formula; symmetry; method; remark; enthalpy of mixing ΔH_mix from the Pmmn end members TaPt3 and NbPt3 [meV per atom]
TaNb3Pt12; Fmm2; DFT-HSE06; doubtful: it includes the strain energy of another functional's geometry; -0.127
TaNbPt6; Pmm2; r2SCAN+D3(BJ); doubtful: it includes the strain energy of another functional's geometry; -0.074